DFT results

According to SCAN+rVV10, Bi$_\text{Si}$ in orthorhombic CuInSiO$_4$ [Imma] (on 1 of 6 sublattice sites) has a cell spin magnetic moment of 0.999 μB and a maximum site-projected spin moment of 0.394 μB.
At the LDA level, Re$_\text{Nb}$ in orthorhombic BaNb$_2$O$_6$ [Pbam] (on 1 of 8 sublattice sites) (remark: doubtful: the moment doesn't fit the electron count, so bands are partly filled on this k-mesh) shows a cell spin magnetic moment of 1.892 μB and a maximum site-projected spin moment of 1.090 μB.
According to r²SCAN, Hf substituting for Cu in triclinic CuWO4 [P-1] (1 in 4) (remark: not the ground state; doubtful: two programs disagree under PBEsol) has a cell spin magnetic moment of 1 μB.
According to r²SCAN, Bi substituting for Te (site 2 of 3) in K2Sb2SeTe3 [P1] (1 in 12) has a cell spin magnetic moment of 1 μB and a maximum site-projected spin moment of 0.413 μB.
At the r²SCAN level, Ni$_\text{Si}$ in cubic SrSiO$_3$ [Pm$\bar{3}$m] (on 1 of 8 sublattice sites) (remark: doubtful: the moment doesn't fit the electron count, so bands are partly filled on this k-mesh) shows a cell spin magnetic moment of 3.1 μB and a maximum site-projected spin moment of 1.856 μB.
At the TASK level, Se$_\text{N}$ (site 1 of 3) in monoclinic BaHfWN$_4$ [P2$_1$/m] (on 1 of 16 sublattice sites) shows a cell spin magnetic moment of 0.998 μB and a maximum site-projected spin moment of 0.514 μB.
According to PBEsol, Ge$_\text{Ga}$ (site 2 of 8) in trigonal ordered GaP$_{0.625}$As$_{0.375}$ [P3m1] (on 1 of 24 sublattice sites) (remark: doubtful) has a cell spin magnetic moment of 0.250 μB and a maximum site-projected spin moment of 0.036 μB.
At the mTASK level, Mn$_\text{Ca}$ in orthorhombic Ca$_2$SnO$_4$ [Pbam] (on 1 of 8 sublattice sites) shows a cell spin magnetic moment of 5 μB and a maximum site-projected spin moment of 4.687 μB.
According to optB88-vdW, Ta$_\text{Y}$ in orthorhombic YAlO$_3$ [Pnma] (on 1 of 8 sublattice sites) has a cell spin magnetic moment of 2 μB and a maximum site-projected spin moment of 1.439 μB.
At the r²SCAN level, Cd$_\text{Si}$ (site 3 of 7) in 21R-SiC (doped with 4.76% cadmium) shows a cell spin magnetic moment of 2 μB and a maximum site-projected spin moment of 0.311 μB.
According to r²SCAN+rVV10, a neutral Br vacancy in Zn2PBr [I-42d] (32-atom cell) (remark: doubtful) has a cell spin magnetic moment of 0.111 μB and a maximum site-projected spin moment of 0.003 μB.
At the MS-PBEl level, Ag$_\text{Zr}$ in Ruddlesden-Popper Ba$_2$ZrO$_4$ [I4/mmm] (on 1 of 5 sublattice sites) shows a cell spin magnetic moment of 1 μB and a maximum site-projected spin moment of 0.337 μB.
According to GAM, C$_\text{P}$ in trigonal Al$_6$N$_5$P [P31m] (on 1 of 6 sublattice sites) has a cell spin magnetic moment of 0.999 μB and a maximum site-projected spin moment of 0.263 μB.
At the r²SCAN+rVV10 level, Sn$_\text{Y}$ in M'-type YTaO$_4$ (on 1 of 4 sublattice sites) shows a cell spin magnetic moment of 1 μB and a maximum site-projected spin moment of 0.237 μB.
At the LDA level, Sb$_\text{Ti}$ in tetragonal perovskite PbTiO$_3$ (on 1 of 8 sublattice sites) (remark: doubtful) shows a cell spin magnetic moment of 0.001 μB and a maximum site-projected spin moment of 0.001 μB.
According to PBEsol, neutral V$_\text{Cu}$ in cubic CrPt$_6$Cu [Fm$\bar{3}$m] (32-atom simulation cell) (remark: doubtful) has a cell spin magnetic moment of 8.52 μB.
At the r²SCAN level, Al$_\text{Si}$ (site 1 of 2) in hexagonal HfSiC$_2$ [P6$_3$mc] (doped with 8.33% aluminum) (remark: doubtful: the k-mesh, or the interpolation on it, may be too coarse) shows a cell spin magnetic moment of 0.374 μB and a maximum site-projected spin moment of 0.027 μB.
At the r²SCAN+D4 level, neutral V$_\text{Mg}$ in rhombohedral K$_2$MgC$_2$O$_6$ [R$\bar{3}$m] (44-atom simulation cell) shows a cell spin magnetic moment of 2 μB and a maximum site-projected spin moment of 0.091 μB.
According to TASK, neutral V$_\text{Ge}$ (4-fold site) in rhombohedral HfGe$_4$SiN$_8$ [R3m] (28-atom simulation cell) (remark: doubtful) has a cell spin magnetic moment of 4 μB.
According to PBEsol, Sb$_\text{Pt}$ in Cu3Au-type MnPt$_3$ (on 1 of 24 sublattice sites) (remark: doubtful) has a cell spin magnetic moment of 34.58 μB.
According to PBEsol, a neutral Rb interstitial in RbCl2 [I4/mmm] (30-atom cell) (remark: doubtful) has a cell spin magnetic moment of 1 μB.
At the r²SCAN+rVV10 level, Sb$_\text{Mn}$ in rhombohedral Na$_2$PbMnCl$_6$ [R3] (on 1 of 4 sublattice sites) shows a cell spin magnetic moment of 16 μB and a maximum site-projected spin moment of 4.562 μB.
According to r²SCAN+D3(BJ)-ATM, As substituting for S (site 2 of 3) in Mg6S5Se [C2/m] (1 in 20) has a cell spin magnetic moment of 1 μB and a maximum site-projected spin moment of 0.420 μB.
At the PBEsol level, Bi$_\text{Se}$ in tetragonal Y$_2$CdSe$_4$ [I4$_1$/amd] (on 1 of 16 sublattice sites) (remark: doubtful) shows a cell spin magnetic moment of 0.137 μB and a maximum site-projected spin moment of 0.040 μB.
At the PBEsol level, Pt$_\text{Cu}$ in wurtz-stannite MgCu$_2$SiS$_4$ (doped with 6.25% platinum) shows a cell spin magnetic moment of 1 μB and a maximum site-projected spin moment of 0.266 μB.
At the r²SCAN level, neutral V$_\text{Sn}$ in orthorhombic HfSn$_2$GeO$_8$ [Cmmm] (24-atom simulation cell) (remark: doubtful) shows a cell spin magnetic moment of 4 μB.
According to PBEsol, Br$_\text{Li}$ in rhombohedral LiLa$_2$FeO$_6$ [R$\bar{3}$] (on 1 of 4 sublattice sites) (remark: not the ground state; doubtful: the moment doesn't fit the electron count, so bands are partly filled on this k-mesh) has a cell spin magnetic moment of 12.59 μB and a maximum site-projected spin moment of 2.607 μB.
At the r²SCAN level, Pd substituting for Ge (next to 3 Co and 6 Ti) in TiCoGe [P31m] (1 in 9) (remark: doubtful: the cells may be in different spin or electronic states, so their differences needn't come from the stated change) shows a cell spin magnetic moment of 8.949 μB and a maximum site-projected spin moment of 1.515 μB.
According to PBEsol, Re$_\text{Ta}$ in orthorhombic SrTa$_2$O$_6$ [Pnma] (on 1 of 8 sublattice sites) has a cell spin magnetic moment of 2 μB.
At the LDA level, Sb$_\text{Si}$ in orthorhombic SiSSe [Cmmm] (on 1 of 8 sublattice sites) (remark: doubtful) shows a cell spin magnetic moment of 0.001 μB and a maximum site-projected spin moment of 0.000 μB.
According to AM05, a neutral Sc vacancy (6-fold site) in Sc3Al3N2O6 [C2/m] (28-atom cell) (remark: doubtful: the moment doesn't fit the electron count, so bands are partly filled on this k-mesh) has a cell spin magnetic moment of 1.854 μB and a maximum site-projected spin moment of 0.547 μB.
According to PBEsol, Te substituting for Cl (site 2 of 3) in Na4AgCl5 [C2/m] (1 in 15) has a cell spin magnetic moment of 1 μB and a maximum site-projected spin moment of 0.411 μB.